Calculated properties

NaLaTi2O6 [P4/mmm] by MACE-MPA-0 (machine-learned potential) (remark: without LO-TO splitting) -> highest phonon wavenumber at q = 0 (without LO–TO splitting) 781 1/cm